Calculated properties

Calculations on Al(CH3CH(CH2)CH3)Cl2 adsorbed on Al/Ru-terminated RuAl(110) with detailed balance with unit sticking on optB88-vdW//rev-vdW-DF2 (remark: the same calculation in rev-vdW-DF2 missed its lab check on binding energies) yield a log10 of the desorption rate constant in s⁻¹ (200 °C) of -8.6, a log10 of the desorption rate constant in s⁻¹ (300 °C) of -3.9 and a log10 of the desorption rate constant in s⁻¹ (400 °C) of -0.6.
With detailed balance with unit sticking on rev-vdW-DF2, we obtain for cyclo[C(CH<sub>2</sub>)CHCHCHCH] on the Al-terminated D0₂₃-ZrAl<sub>3</sub> (110) facet (remark: this method missed its lab check on binding energies) a log10 of the desorption rate constant in s⁻¹ (200 °C) of -3.5, a log10 of the desorption rate constant in s⁻¹ (300 °C) of 0.1 and a log10 of the desorption rate constant in s⁻¹ (400 °C) of 2.5.